Within r2SCAN, from the optical spectrum, Ca7MgPd (F-43m, no. 216) is found to have a plasma energy of the free electrons of 3.28 eV.
MoBO3 (C2/c) was studied in HSE06 hybrid DFT, where its volume equals 8.7 Å³/atom.
Sm3Pd4As4 (Immm, no. 71) was studied in r2SCAN meta-GGA, where its resistivity at 300 K equals 80.8 μΩ cm.
Within Boltzmann equation in r2SCAN, Ba4AlTaO8 (P2_1/c, no. 14) (temperature: 300) is found to have a mean width of the phonons, as a share of their frequency, in r2SCAN at 300 K of 3.5 % and a share of the lattice thermal conductivity that is tunnelling between modes at 300 K by the Boltzmann equation in r2SCAN of 37.30 %.
Within r2SCAN meta-GGA, GaAl2As3 (P3m1, no. 156) is found to have a formation energy of -0.57 eV/atom.
Within r2SCAN meta-GGA, Mg2Ni9Zn2Ga6 (R-3m) is found to have a volume of 13.3 Å³/atom.
Li2CuSi2 (I4_1/amd, no. 141) (spin-orbit: if heavy) was studied in r2SCAN with the coupling to phonons, where its Sommerfeld coefficient γ in r2SCAN, with any correction for spin-orbit coupling equals 3.37 mJ/(mol K²).
Within r2SCAN meta-GGA, Ba2Al6SnTe12 (P4/n, no. 85) is found to have a bulk modulus of 22 GPa.